According to ωB97M-V//r²SCAN+rVV10 with a CCSD(T) cluster correction, the reaction GeH3SiH3(g) + H* → GeH3* + SiH4(g) (exchange with a surface group; the molecule's Ge atom gives one of its own H atoms to the leaving group, and takes the surface's) at a surface Ge atom on Ge(110)-H surface (surface supercell of 1.36 nm²) (remark: not checked against measurements) has an adsorption energy before reaction (negative if bound) of -0.31 eV, a reaction energy (from the separated reactants to the separated products) of -0.43 eV, a reaction energy (from the separated reactants to the adsorbed products, before desorption) of -0.62 eV and a desorption energy of the gaseous product of 0.18 eV.
At the HSE06 level, W$_\text{Si}$ in c-Si (charge -1, spin 1/2, about D2d symmetry, nucleus: Si with 4 Si at 2.35 to 2.36 Å, 7.71 Å from the atom with the most spin, mean of 4 alike) shows a net spin on the atom (in its Voronoi cell) of 0.002 electrons.
At the r²SCAN+rVV10 level, one Ne atom in HfAl$_2$O$_5$ glass (at one cell's bottleneck, in a ring of 2 Al, 2 Hf and 4 O atoms, centred 1.65 Å from the nearest atom of the undisturbed glass, closest contact Ne to Al 2.15 Å) (remark: not checked against measurements; a learned potential made the glass) shows a barrier to permeation (highest point of the easiest path through the glass, relative to the free gas) of 2.97 eV, a barrier to diffusion (highest point of the easiest path through the glass, relative to the lowest site) of 2.46 eV and a zero-point correction to the barrier to permeation of 0.05 eV.
At the r²SCAN+rVV10 level, a surface O atom (bonded to 3 Zr, and to Ta of the adsorbate; 0.8 Å below the adsorbate-free surface's top heavy atom) beside the adsorbed product of the step O-H* + TaCl5 → O-TaCl4* + HCl on ZrO$_2$(-111) (monoclinic, hydroxylated, bridging OH at 4.5 nm⁻²) (at a coverage of 0.75/nm²) (remark: the product may have lower forms) shows a shortest bond length O-Zr of 2.17 Å, a longest bond length O-Zr of 2.58 Å and a bond length O-Ta (to the adsorbate) of 2.00 Å.
At the ωB97M-V//r²SCAN+rVV10 level, the reaction O-H* + O-Ga(NMe2)2* → (O)2Ga(NMe2)* + HNMe2 (later ligand exchange; following O-H* + Ga(NMe2)3 → O-Ga(NMe2)2* + HNMe2; the grafted Ga is bonded to one O and one OH of the surface) on hydroxylated β-Ga$_2$O$_3$(010) with 5.8 terminal and 5.8 bridging OH/nm² (surface supercell of 1.37 nm²) (remark: not checked against measurements) shows a reaction energy (to the separated products, at the best site found) of 0.82 eV.
At the HSE06 level, La on Ta's site in a stack of amorphous SiO2 between TaN(001) electrodes with 4.0 more O per nm² (in the electrode's outer plane at interface 1, at a site bonded to 5 N + 1 O, 8.0×10¹³ per cm²) (remark: one site in one model; includes another atom's leaving its site) shows a Bader charge of the La atom of 2.02 e.
At the r²SCAN+rVV10 level, the etch step *GaCl2 + HCl(g) → *GaCl2-Cl + H (on 1 N), where Cl is shared with Ga and Ga (HCl splitting its H-Cl bond) on GaN (0001) slab carrying 0.75 Cl per top Ga (cell area 1.05 nm²) (remark: not checked against measurements; a higher saddle may lie on the way; a lower path may exist; the polar slab has an unscreened field; the saddle covers only a later part of the step) shows an activation barrier (from the adsorbed state) of 2.02 eV, a transition-state energy (relative to the separated reactants) of 1.82 eV and an overall barrier (largest rise from any state to a later one) of 2.02 eV.
According to HSE06-D3(BJ)//r²SCAN+rVV10 with a ωB97M-V cluster correction, the etch step (*CH2)SiF3 + HF(g) + NH3(g) → *CH3 + NH3(g) + SiF4(g) (HF breaking the last Si-C back bond, with NH3 as the proton's relay) on low-cristobalite SiO$_2$(101) carrying 4.9 single silanol (≡Si–OH) sites per nm² (in-plane cell area of 1.63 nm²) (remark: not checked against measurements) has a reaction energy (from the separated reactants to the separated products) of -0.97 eV, a reaction energy (from the separated reactants to the adsorbed products, before desorption) of -1.63 eV and a desorption energy of both gaseous products of 0.65 eV.
At the r²SCAN+rVV10 level, the etch step COF2(g) → COF (on 1 In and 1 O) + F (on 2 In), with the surface's In-O parted (COF2 breaking its C-F bond) on pristine bixbyite In$_2$O$_3$(111) (in-plane cell area of 1.78 nm²) (remark: not checked against measurements; no saddle was found) shows an activation barrier (from the start of the path) of 0.00 eV.
According to rev-vdW-DF2, adsorbed H$_2$ on Mo(321) with preadsorbed I at 6.3 atoms/nm² (A = 1.11 nm²) (remark: an adsorbed state may be short-lived) has a net Bader charge on the adsorbate of -0.01 e, a work function change on adsorption of -0.01 eV and a highest harmonic wavenumber of the adsorbate of 4280 cm-1.
At the PBEsol on HSE06 geometries level, Re$_\text{Hf}$ in monoclinic HfO$_2$ (charge +2, spin 1/2, about C1 symmetry, nucleus: Re with 7 O at 1.86 to 2.20 Å, part of the defect and with the most spin) (remark: transition-metal guests' couplings missed their lab check; the orbital term is left out, and may be large) shows an axial ¹⁸⁷Re hyperfine coupling b (A∥ = a + 2b) of 226 MHz.
According to transition-state theory on PBEsol, one adsorbed indium atom at a step with a triangular microfacet (B type) on the (0001) surface of ruthenium (remark: the same calculation in r2SCAN+rVV10 missed its lab check on barriers) has a rate per path of hopping on the terrace (25 °C) of 4.9e+10 s⁻¹.
According to r²SCAN+rVV10, the reaction AsH2C(CH3)3(g) + Cl* → AsHC(CH3)3* + HCl(g) (exchange with a surface group; the molecule's H atom bonds to the surface group's Cl atom, and the rest of the molecule stays on the surface) at a surface Ga atom on mixed-dimer GaP(001)-(2×4) surface, otherwise clean (a neighbouring P is H-terminated, 2.36 nm² supercell) (remark: charges from the smooth valence density) has a Bader charge of the reacting Ga atom at the transition state of 0.47 e, a Bader charge of the reacting Cl atom at the transition state of -0.53 e, a Bader charge of the reacting As atom at the transition state of 0.24 e and a Bader charge of the reacting H atom at the transition state of 0.28 e.
At the r²SCAN level, an In atom (bonded to 5 O; 3.04 Å from the defect) at interstitial H (charge -1; as a hydroxyl; nearest metals Zn at 2.4 Å, In at 2.5 Å, Zn at 2.6 Å, Zn at 3.0 Å and In at 3.0 Å) in amorphous In-Ga-Zn-O (In:Ga:Zn = 2:1:2) (remark: not checked against measurements; a learned potential made the glass; it may ionize in a larger cell; metals trap two of the electrons, and in HSE06 such forms are almost never as stable as charge +1; includes a lasting rearrangement of the glass; without the cell's charged background, about 0.2 eV higher per unit of positive charge; with the core hole its sign may differ) shows an initial-state In 1s binding-energy shift (relative to its element's mean in the defect-free film) of -0.17 eV and an initial-state In 1s binding-energy shift (relative to the same atom without the defect) of 0.05 eV.
At the PBEsol with spin–orbit coupling + Landauer transport level, Mg at the Σ3 (111)[1-10] symmetric tilt grain boundary (coherent twin) in fcc Ir (substituting for Ir, 5.21 solute atoms per nm²) (remark: the same calculation in r2SCAN missed its lab check on pure metals' clean boundaries; may not be converged) shows a specific resistance added to the clean boundary's of 0.608 fΩ m², a specific resistance of 0.745 fΩ m², a mean electron reflection probability of 57.6 % and a Landauer conductance per area of 0.7725 ×10¹⁵ S/m².
At the binary-encounter-Bethe (BEB) theory on Hartree-Fock orbitals with an ωB97M-V threshold level, gaseous SeF4 (name: selenium tetrafluoride) (remark: this method missed its lab check) shows a peak total electron-impact ionization cross section of 6.51 Å².
At the LAK with a full core hole on r²SCAN geometries level, the O atom (of those within 4 Å) whose 1s level changes most at an O vacancy (charge +2) in a-InGaO (In:Ga = 1:1) (remark: such values missed their lab check; a learned potential made the glass; some sites aren't minima in HSE06; some sites include a lasting rearrangement of the glass) shows a shift of the onset of the O K-edge absorption (relative to the same atom without the defect, mean over the 10 sites where it's bonded to 2 In and 1 Ga) of -0.21 eV, a shift of the onset of the O K-edge absorption (relative to the same atom without the defect, mean over the 3 sites where it's bonded to 2 In and 2 Ga) of 0.13 eV, a shift of the onset of the O K-edge absorption (relative to the same atom without the defect, mean over the 3 sites where it's bonded to 3 In) of -0.46 eV, a shift of the onset of the O K-edge absorption (relative to the same atom without the defect, mean over the 9 sites where it's bonded to 3 In and 1 Ga) of 0.10 eV, a shift of the onset of the O K-edge absorption (relative to the same atom without the defect, mean over the 3 sites where it's bonded to 4 In) of 0.11 eV and a shift of the onset of the O K-edge absorption (relative to the same atom without the defect, mean over the 9 sites where it's bonded to 1 In and 2 Ga) of -0.05 eV.
At the harmonic transition-state theory on r²SCAN+rVV10//rev-vdW-DF2 level, the reaction CCHCHCC* → CHCC* + CHC* on Si-terminated Mo5Si3(110) (remark: the same calculation in rev-vdW-DF2 missed its lab check on barriers) shows a log10 of the forward rate constant in s⁻¹ (200 °C) of -6.9, a log10 of the forward rate constant in s⁻¹ (300 °C) of -3.4, a log10 of the forward rate constant in s⁻¹ (400 °C) of -0.9 and a log10 of the backward rate constant in s⁻¹ (300 °C, per site at unit coverages) of 1.3.
At the B3LYP-D4/C-PCM level, the first transition structure for solution-phase (water) scission of the Ti–N linkage of TiF$_3$–NHTi(OH)$_3$, a cluster model of an oxidised titanium nitride surface, by HCl (3 further explicit waters, etchant at 1 mol/L, its parts already together, a path on which the metal first binds the new group; at this point: Ti-Cl forms) shows a Ti-N distance (bond to the leaving group) of 2.199 Å, a magnitude of the imaginary frequency of 51 cm-1, a Ti-Cl distance (forming bond) of 2.977 Å and an angle between the forming bond and the bond to the leaving group of 101 degrees.
At the binary-encounter-Bethe (BEB) theory on G0W0 levels//ωB97X-D3(BJ) level, gaseous CuBr2 (name: copper dibromide) (remark: not checked against measurements) shows a total electron-impact ionization cross section at 100 eV of 10.8 Å², a total electron-impact ionization cross section at 200 eV of 8.90 Å², a total electron-impact ionization cross section at 500 eV of 5.56 Å² and a total electron-impact ionization cross section at 1000 eV of 3.50 Å².
According to RPBE on r²SCAN geometries, Mn on Ta's site in Ta (P42/mnm) (the lowest of the inequivalent sites) (remark: not checked against measurements) has a solution energy (against bulk Mn) of -0.07 eV.
At the transition-state theory with Eckart tunneling on PW6B95-D3(BJ)//ωB97X-D3(BJ) level, the gas-phase ligand exchange MoO$_2$F$_2$ + CH$_3$CH(CH$_3$)OH → MoO$_2$(CH$_3$CH(CH$_3$)O)F + HF (remark: the same calculation in ωB97M-V missed its lab check on rates) shows a log10 of the rate constant in cm³ molecule⁻¹ s⁻¹ (100 °C, high-pressure limit) of -16.1, a log10 of the rate constant in cm³ molecule⁻¹ s⁻¹ (200 °C, high-pressure limit) of -16.0, a log10 of the rate constant in cm³ molecule⁻¹ s⁻¹ (300 °C, high-pressure limit) of -15.9 and a log10 of the rate constant in cm³ molecule⁻¹ s⁻¹ (400 °C, high-pressure limit) of -15.8.
According to collision-limit rate theory on r²SCAN-D4//ωB97X-D3(BJ), the gas-phase formation of Hf(NH$_2$)$_3$F and HF from Hf(NH$_2$)$_2$F$_2$ and NH$_3$ by protonolysis (remark: the same calculation in ωB97M-V missed its lab check on rates; no saddle was found, and the real rate may be far lower) has a log10 of an upper bound on the rate constant in cm³ molecule⁻¹ s⁻¹ (100 °C, high-pressure limit) of -26.5, a log10 of an upper bound on the rate constant in cm³ molecule⁻¹ s⁻¹ (200 °C, high-pressure limit) of -22.8, a log10 of an upper bound on the rate constant in cm³ molecule⁻¹ s⁻¹ (300 °C, high-pressure limit) of -20.4 and a log10 of an upper bound on the rate constant in cm³ molecule⁻¹ s⁻¹ (400 °C, high-pressure limit) of -18.7.
At the ωB97M-V/SMD//B3LYP-D4 level, the fourth intermediate in the aqueous cleavage of the Si-N bond of Si(NH2)F2-N(SiH3)2 (a cluster model of silicon nitride) by HF with HCl (3 further explicit waters, etchant at 1 mol/L, its parts already together, associative path; at this point: adduct) shows a Si-N Wiberg bond order (bond to the leaving group) of 0.46, an intrinsic atomic orbital charge on the central Si of 1.91 e, an intrinsic atomic orbital charge on the leaving N of -1.08 e and a Si-O Wiberg bond order (new bond) of 0.56.